Calculated properties

CaMg3Te4 (R-3m); HSE06; calculated smallest direct gap 2.81 eV
trigonal Ba2NI (P-3m1); r²SCAN+rVV10; energy above the convex hull of competing phases -29 meV/atom
rhombohedral LuCu2Se2I (R3m); HSE06; calculated band-gap energy 1.94 eV
ZrGaAl2 (I4/mmm), temperature: 300; PET-OMAD, anharmonic (SCPH), on a structure that the potential relaxed and DFT didn't; lowest static phonon frequency in the supercell at room temperature (SCPH, machine-learned potential) 34 cm⁻¹; lowest cell-doubling ω_static (SCPH, 300 K, MLIP) 62 cm⁻¹; σ^A (300 K, SCPH, MLIP, incl. zero-point motion) 0.16; SCPH phonon free energy at room temperature using a machine learning interatomic potential -4.1 meV/atom; minimum T with no imaginary phonon modes (SCPH + MLIP) 0.0 K
tetragonal Na2MgIn4 (I4/mmm); PBEsol; bulk resistivity at room temperature 11.9 micro-ohm cm
trigonal InGeI4F2 (P3), element: Ge; r²SCAN, with a core hole; mean Ge 3d5/2 core-level binding energy from core-hole calculations 30.95 eV; largest Ge 3d5/2 core-level shift between any two sites 1.40 eV
cubic MgNi2Sb (Fm-3m); r²SCAN, from the Fermi surface; mean free-carrier plasma frequency ωpl 5.80 eV
Al3PS6 (R-3); r²SCAN; calculated band-gap energy 1.57 eV
rhombohedral NaHSe (R3m); PBE; V/N 20.1 Å³/atom
orthorhombic BaSn (Cmcm); PBEsol with the coupling to phonons; Sommerfeld coefficient 1.91 mJ/(mol K²)
CaLa2Si2Te2 (P-3m1); r²SCAN; lowest principal resistivity ρ_min at room temperature (phonon scattering only) 36.38 micro-ohm cm; ratio of the resistivity along the least conductive direction to that along the most conductive 31.18; electrical resistivity due to phonon scattering at 77 K, calculated with Ziman's formula and the r2SCAN functional 6.56 micro-ohm cm; phonon-limited temperature coefficient of resistivity α (r2SCAN, 300 K) 0.384 % per K; Drude relaxation time at room temperature (r2SCAN) 8.0 fs; r2SCAN plasma frequency 3.37 eV
cubic K3VO4 (P2_13); HSE06; calculated band-gap energy 5.75 eV